Calculated properties

[r²SCAN on rescaled PBEsol geometries] nickel (Fm-3m, cubic) (remark: not checked against measurements): bulk ballistic conductance per unit area along [1-10] at 300 K = 1.70 ×10¹⁵ S/m²
[DFT-r2SCAN] Ga-Zn-O in the amorphous phase (Ga:Zn at. ratio 1:2), O atom (bonded to 1 Ga and 2 Zn at 1.82 to 2.00 Å), defect-free, quenched sample 7 (remark: such values missed their lab check; a learned potential made the glass): ¹⁷O quadrupole coupling C_Q (eQV_zz/h) = 2.39 MHz, quadrupole asymmetry parameter η = 0.72
[HSE06 ΔSCF on r²SCAN+rVV10 geometries] bare Si0.5Ge0.5(100) in the p(2×2) buckled-dimer reconstruction, C atom (in C8H13Pt; bonded to 3 C) of reacted Pt(MeCp)Me3 (split into C8H13Pt (on Ge and Si) and CH3 (on Si)), coverage 0.82 per nm² (remark: not checked against measurements; one random arrangement of the alloy; other products may be lower; less sure, as electrons probably drifted into a level that the hole pulls down): core-level C 1s binding-energy shift (relative to C bonded to 3 C and Pt in gaseous Pt(MeCp)Me3) = -0.84 eV
[DFT-r2SCAN] In-Zn-O in the amorphous phase (In:Zn at. ratio 2:1), O atom (bonded to 4 In at 2.12 to 2.34 Å), defect-free, quenched sample 6 (remark: such values missed their lab check; a learned potential made the glass): ¹⁷O quadrupole coupling C_Q (eQV_zz/h) = -2.15 MHz, quadrupole asymmetry parameter η = 0.68
[LAK on r²SCAN geometries] Si-substituted Zn2SnO4 (P4122) (6.25% Sn-site substitution, [Si] = 7.7×10²⁰ cm⁻³), periodic array of neutral dopants, at the undoped r2SCAN lattice, no spin-orbit coupling (remark: not checked against measurements): rms electron–defect scattering matrix element of the dopant multiplied by supercell volume Ω, for q = 0.63 Å⁻¹ at 1.11 eV from the conduction band edge = 38 eV Å³
[r²SCAN on HSE06 geometries] zinc-blende silicon carbide, complex of a vacancy on the C sublattice and a B-on-C substitution, 3C polytype, charge 0, spin 1/2, about Cs symmetry, nucleus: C with 4 Si at 1.86 to 1.89 Å, 3.72 Å from the atom with the most spin, mean of 2 alike: spin-up minus spin-down electron count in the atom's Voronoi cell = 0.027 electrons
[TASK] interstitial C near the interface of amorphous Al2O3 on amorphous InGa3Zn2O8, 0.8 Å into the amorphous InGa3Zn2O8 from interface 2, bonded to 1 Ga + 2 O at charge +2, bonded to 1 Ga + 1 In + 1 O at charge 0 (remark: one site in one model; one charge is only metastable; the glass itself may hold the carrier; includes a wider rearrangement of the stack; the same calculation in HSE06 missed its lab check): thermodynamic transition level ε(+2/+1) relative to the valence band maximum of amorphous InGa3Zn2O8 = 3.00 eV
[DFT-r2SCAN] vanadium aluminum carbide (P6_3/mmc, hexagonal), Ir-on-C substitution: Ir site moment, m(Ir) = 0 μ_B, relaxation volume = 21.4 Å³, minimum Ir-V distance = 2.22 Å, minimum Ir-Al distance = 2.68 Å
[DFT-r2SCAN] cubic yttrium oxide, complex of a vacancy on the O sublattice and a Ge-on-Y substitution, charge +1, on the Y site with 6 O at 2.25 to 2.33 Å, atom: Y with 5 O at 2.19 to 2.28 Å, 2.4 Å from the defect: ground-state q_Bader(Y) = 2.14 e, change in Y Bader charge relative to the perfect crystal = -0.06 e
[ωB97M-V//ωB97X-D3(BJ)] gas-phase dissociative ionization e⁻ + Ru(NMe2)2 → Ru(NMe2) + NMe2⁺ (rearranged) + 2 e⁻ (remark: not checked against measurements): reaction threshold energy from thermochemistry at 0 K = 8.54 eV
[DFT-r2SCAN] hexagonal gallium nitride, complex of a N interstitial and a Sc-on-Ga substitution, net spin 1 μB at charge +2 and 2 μB at charge +1 (remark: one charge would lose its carrier to a band; such energies were too low in their lab check): E_em for electron capture at q = +2 (vertical, if radiative) = 0.94 eV, vertical optical transition energy for hole ionization at q = +2 = 1.42 eV
[TASK] missing O atom with N added, near the boundary of amorphous SiO2 on amorphous InGaZnO4 (model 2), 0.5 Å into the amorphous SiO2 from interface 2 (remark: one site in one model; a metastable level in HSE06; includes a wider rearrangement of the stack; the same calculation in HSE06 missed its lab check): thermodynamic transition level ε(+2/+1) relative to the valence band maximum of amorphous InGaZnO4 = 1.18 eV
[LAK on r²SCAN geometries] a-InGaZnO4, O atom (bonded to 2 In and 2 Zn; 3.47 Å from the defect) at an O vacancy with one H 2.7 Å away (charge -1; as H on metal; the missing O was bonded to 1 In and 3 Zn; the metals nearest to the vacant site are In at 1.4 Å, Zn at 2.2 Å, Zn at 2.4 Å, Zn at 3.0 Å and In at 3.2 Å) (remark: such values missed their lab check; a learned potential made the glass; metals trap two of the electrons, and in HSE06 such forms are almost never as stable as charge +1; includes a lasting rearrangement of the glass): ¹⁷O quadrupole coupling C_Q (eQV_zz/h) = 3.37 MHz
[DFT-HSE06] alpha-alumina, Cr-on-Al substitution, charge -2, spin 5/2, about C3 symmetry, nucleus: Al with 6 O at 1.80 to 2.10 Å, 2.87 Å from the atom with the most spin, mean of 3 alike: spin-up minus spin-down electron count in the atom's Voronoi cell = 0.007 electrons, atomic d spin population ρ_d (PAW sphere) = 0.002 electrons
[DFT-r2SCAN] Zn2SnO4 (P4122) with 6.25% Ti substitution for Zn (1.5×10²¹ cm⁻³), periodic array of neutral dopants, site beside 6 O, at the undoped r2SCAN lattice, site symmetry 2, no spin-orbit coupling (remark: not checked against measurements): Ti character at the bottom of the conduction band = 1.0 %, conduction band edge spin splitting (minority minus majority) = 0.014 eV
[DFT-HSE06] monoclinic gallium oxide, oxygen divacancy, charge +1, spin 1/2, on the O site with 3 Ga at a mean 1.91 Å and the O site with 3 Ga at a mean 1.87 Å, about C1 symmetry, nucleus: Ga with 3 O at 1.87 to 1.91 Å and 1 Ga at 2.56 Å, 2.56 Å from the atom with the most spin (remark: this charge is never the stable one; the isotropic part lacks core polarization): gallium-69 contact hyperfine constant = 883 MHz, b(⁶⁹Ga) (axial hf term, A∥ = a + 2b) = 27.3 MHz
[r²SCAN+rVV10//rev-vdW-DF2] H2O2* → 2 OH* on Cl-precovered Ir(111) (7.8 Cl/nm²), 1.03 nm² cell (remark: the same calculation in rev-vdW-DF2 missed its lab check on clean surfaces' barriers; the saddle has no imaginary mode on a rigid slab; the layer rearranges into a higher form than its reference, and a lower one may exist; the search may have missed a lower arrangement of the layer; any barrier to entering the layer is left out; the saddle is mainly another motion than the bond's breaking): E_a,app (from the gas-phase reactant) = -0.59 eV
[transition-state theory on PBEsol with r²SCAN+rVV10's prefactor] single rhodium atom on the (100) face of tungsten (remark: the same calculation in r2SCAN+rVV10 missed its lab check on barriers; the prefactor is assumed, and may be tenfold off): surface exchange rate per path for the adatom at 25 °C = 1.9e-12 s⁻¹, surface exchange rate per path for the adatom at 100 °C = 1.2e-07 s⁻¹, surface exchange rate per path for the adatom at 250 °C = 0.039 s⁻¹, surface exchange rate per path for the adatom at 400 °C = 44 s⁻¹
[DFT-HSE06] rutile GeO2 (P42/mnm), As on Ge's site next to N on O's site, charge +1, spin 1/2, about Cs symmetry, nucleus: N with 1 As at 1.88 Å and 2 Ge at 1.93 to 1.97 Å, part of the defect and with the most spin: smallest-magnitude principal value of the ¹⁴N hyperfine tensor = -6.72 MHz, ¹⁴N HFC principal value A_ii (second largest in magnitude) = -7.59 MHz, largest-magnitude principal value of the ¹⁴N hyperfine tensor = 120 MHz, part of the ¹⁴N hyperfine constant a_iso due to core-electron spin polarization = -43.7 MHz
[rev-vdW-DF2] NH2/NH-terminated β-Si3N4(0001) (6.0 NH2 nm⁻², 6.0 NH nm⁻²), band of the scissor of CH2 bonded to C and N (mixed with the antisymmetric deformation of CH3 bonded to N; antisymmetric deformation of CH3 bonded to C; one mode per cell) at the reacting site after the step N-Hf(NH2)(NEtMe)2* + NH3 → N-Hf(NH2)2(NEtMe)* + HNEtMe (earlier: Hf(NEtMe)4 binds at N-H and loses NEtMe as HNEtMe, then NH3 replaces the grafted group's NEtMe with NH2, releasing HNEtMe), 1.5 nm² cell (remark: such values missed their lab check in r2SCAN+rVV10; the product may have lower forms): band position (harmonic approximation) = 1438 1/cm
[G0W0@ωB97X-D3(BJ)//ωB97X-D3(BJ)] gaseous SiMeBr, name: bromo(methyl)silicon: binding energy of occupied level 1 counted down from the HOMO, degenerate levels counted once = 9.0 eV, binding energy of occupied level 2 counted down from the HOMO, degenerate levels counted once = 11.0 eV, binding energy of occupied level 3 counted down from the HOMO, degenerate levels counted once = 12.2 eV, binding energy of occupied level 4 counted down from the HOMO, degenerate levels counted once = 14.7 eV, binding energy of occupied level 5 counted down from the HOMO, degenerate levels counted once = 15.9 eV
[DFT-PBEsol] Mn on 1L 1T-PtSe2 (one adsorbed atom) (remark: the same calculation in r2SCAN+rVV10 missed its lab check on barriers; the adatom is metastable, as it's lower once it enters or rearranges the surface; it may sink or react before it hops; assumes that the spin changes freely along the path): hopping diffusion barrier E_hop along the lowest-barrier direction = 0.314 eV
[TASK] defect complex of an oxygen vacancy and an added nitrogen atom near the a-HfO2/a-In2O3 heterointerface, 2.4 Å into the amorphous In2O3 from interface 1 (remark: one site in one model; the glass itself may hold the carrier; includes a wider rearrangement of the stack; the same calculation in HSE06 missed its lab check): thermodynamic transition level ε(+5/+4) relative to the valence band maximum of amorphous In2O3 = 1.08 eV
[G0W0@ωB97X-D3(BJ)//ωB97X-D3(BJ)] gaseous VMe3, name: trimethylvanadium (remark: not checked against measurements): binding energy of occupied level 7 counted down from the HOMO, degenerate levels counted once = 13.6 eV, binding energy of occupied level 8 counted down from the HOMO, degenerate levels counted once = 13.6 eV, binding energy of occupied level 9 counted down from the HOMO, degenerate levels counted once = 21.3 eV
[HSE06 on r²SCAN geometries] added Zn atom in a-Y2O3, charge +1, Fermi level at mid-gap, mean over cells' lowest sites (remark: not checked against measurements; a learned potential made the glass; the glass settled further in some cells): insertion energy relative to an isolated Zn atom = -1.23 eV
[TASK on r²SCAN geometries] InGaZnO4:Sb (R3m, 25% substitution on the Ga site, [Sb] = 3.1×10²¹ cm⁻³), crystal with Ga and Zn in separate layers, periodic array of neutral dopants, at the undoped r2SCAN lattice, site symmetry m, no spin-orbit coupling (remark: not checked against measurements): mean energy of the Sb p level in the conduction band above the valence band edge = 4.18 eV, bottom of the Sb p level in the conduction band (above the valence band edge) = 3.55 eV, upper edge of the Sb p band in the conduction band, relative to the VBM = 4.96 eV, Sb p-level occupancy in the conduction band = 0.0 %, share on Sb of the Sb p level in the conduction band = 39 %
[DFT-r2SCAN] In-Ga-Zn oxide (amorphous, 1:3:2 metal atomic ratio), O atom (bonded to 2 Ga and 1 Zn; 2.87 Å from the defect) at an O vacancy (charge 0; the missing O was bonded to 2 Ga and 2 Zn; nearest metals Zn at 1.5 Å, Ga at 1.5 Å, Zn at 2.3 Å, Ga at 2.3 Å and Ga at 3.5 Å) (remark: not checked against measurements; a learned potential made the glass; with the core hole its sign may differ): initial-state O 1s core-level binding energy shift relative to the O average in the defect-free film = -0.21 eV, initial-state O 1s core-level shift (CLS) from the same atom's binding energy in the pristine structure = -0.38 eV
[HSE06 + a hydrogenic model with r²SCAN's band mass] wurtzite indium nitride (P6_3mc, hexagonal), interstitial K (remark: an unsure finite-size correction; a lower state may be missing; this method missed its lab check): E(+/0) - E_VBM = 0.68 eV, donor ionization energy (+/0) = 0.00 eV
[r²SCAN on HSE06 geometries] monoclinic hafnium oxide, complex of an Y-on-Hf substitution and a F-on-O substitution, charge +1, spin 1/2, on the O site with 3 Hf at a mean 2.08 Å, about C1 symmetry, nucleus: Hf with 7 O at 2.04 to 2.24 Å, 2.15 Å from the atom with the most spin (remark: the isotropic part lacks core polarization): A_iso(¹⁷⁷Hf) = -15.8 MHz, axial part (A∥ − A_iso)/2 of the ¹⁷⁷Hf hyperfine tensor = -0.66 MHz
[ωB97X-D3(BJ)] gas-phase oxygen transfer NbHCp2 + N2O → NbH(O)Cp2 + N2: interatomic distance R(Nb-O) of the newly created bond in the first product = 1.72 Å, Mayer bond order of the first product's new niobium–oxygen bond = 2.11, Nb Hirshfeld charge (first product) = 0.64 e
[DFT-PBEsol] diffusion of the interstitial C along the coherent interface of C54 TiSi2(001) with O-terminated α-quartz SiO2(0001), matched at 1:1 surface cells, rotated by 0.1°, SiO2 strained by -2.9% and -3.4%, with a the shortest axis and c the longest (remark: the same calculation in r2SCAN missed its lab check; an idealized interface): ΔE_m ([110]) = 2.09 eV, migration activation energy in-plane, at right angles to [110] = 2.09 eV, minimum migration barrier over directions, relative to the bulk value = 1.14 eV, migration barrier in the easiest direction minus the bulk's, plus the segregation energy = -0.58 eV
[r²SCAN with a full core hole] Ga-Zn-O in the amorphous phase (Ga:Zn at. ratio 1:5), O atom (neighbours Zn at 2.00 Å (which has 4 O), Zn at 2.01 Å (4 O), Zn at 2.03 Å (4 O), Zn at 2.07 Å (4 O)), defect-free, quenched sample 1, 1 eV broadening, energy scale calibrated to ZnO's measured peak (remark: not checked against measurements; a learned potential made the glass): O K-edge XAS peak cross-section (1st of 2 peaks) = 1.28 Mb, O K-edge XAS peak cross-section (peak 2 of 2) = 0.72 Mb